RuSb (space group Pnma, no. 62); DFT-PBEsol; enthalpy of formation: -0.12 eV per atom
VCoSi (space group Pnma); DFT-r2SCAN; enthalpy of formation: -0.55 eV per atom
BeDyCsTe3 (space group Cmcm, no. 63); r²SCAN+rVV10; enthalpy of formation: -1.24 eV per atom
Ga3Mn5 (space group Cmmm, no. 65); DFT-r2SCAN; enthalpy of formation: -0.18 eV per atom
MgBa4 (space group C2/m, no. 12); r²SCAN+rVV10; enthalpy of formation: -0.01 eV per atom
Al4SiC4 (space group P6_3mc, no. 186); vdW-DF-cx; enthalpy of formation: -0.14 eV per atom
RuTbCaH6 (space group F-43m, no. 216); DFT-HSE06; enthalpy of formation: -0.64 eV per atom
ZrY4N5 (space group I4/m, no. 87); DFT-r2SCAN; enthalpy of formation: -1.97 eV per atom
NdNiO2 (space group P4/mmm); DFT-r2SCAN; enthalpy of formation: -2.38 eV per atom
Sr2YTaO6 (space group P21/c); DFT-HSE06; enthalpy of formation: -3.29 eV per atom
ZnCdMg30O32 (space group P4/mmm, no. 123); DFT-HSE06; enthalpy of formation: -2.69 eV per atom
As2OS2 (space group P4/nmm, no. 129); HSE06+D3; enthalpy of formation: -0.26 eV per atom